Calculated properties

1. B₇N₄P₃ [Cm], nanosheet, 2-layer-thick film: PBEsol+D3 (remark: doubtful) ionization energy 4.3 eV
2. Ga2AlB2As5 [Cm], (010) surface, 5.6 Å film: DFT-LDA ionization energy 5.4 eV
3. Cd₂MgO₃ (010) surface [Cc], thickness t = 5.2 Å: GGA-PBEsol ionization energy 5.6 eV
4. ScAgF4 [P21/c], (110) surface, 9.7 Å film: r2SCAN meta-GGA ionization energy 6.8 eV
5. AuCsSe₃ (100) surface [C2/c], thickness t = 9.1 Å: DFT-LDA ionization energy 4.7 eV
6. O₆Si₂Zr (001) surface [C2/c], thickness t = 10.2 Å: r2SCAN meta-GGA ionization energy 6.9 eV
7. O₅SeU [P2₁/m], nanosheet, 1 ML: r²SCAN+D3(BJ) ionization energy 7.6 eV
8. HgIn₆Te₄ (110) surface [P1̄], thickness t = 8.1 Å: r²SCAN+SOC ionization energy 4.7 eV
9. CsSnF2Br [Cm], (010) surface, 3.6 Å film: BEEF-vdW ionization energy 5.8 eV
10. Fe₂P₂O₇ (iron(II) diphosphate) [C2/m], (010) surface, thickness t = 4.0 Å: optB88-vdW ionization energy 5.0 eV
11. Cs₂Se₄SrZn₂ (010) surface [C2/m], thickness t = 8.5 Å: HSE06 hybrid DFT ionization energy 4.6 eV
12. ordered AgGaS₀.₅Se₁.₅ (100) surface [C2], thickness t = 10.9 Å: r²SCAN+D3(BJ) ionization energy 6.3 eV
13. Ba₂CaO₆U (010) surface [P2₁/c], thickness t = 12.2 Å: GGA-PBEsol ionization energy 4.8 eV
14. FrTe₂V (001) surface [C2/c], thickness t = 11.3 Å: GGA-PBEsol ionization energy 3.9 eV
15. ordered InTe₀.₂₅Se₀.₃₇₅S₀.₃₇₅, nanosheet: HISS (remark: doubtful) ionization energy 6.3 eV
16. BiHO₆Se₂ [Cc], nanosheet, 1 ML: r²SCAN+D3(BJ) (remark: doubtful) ionization energy 6.2 eV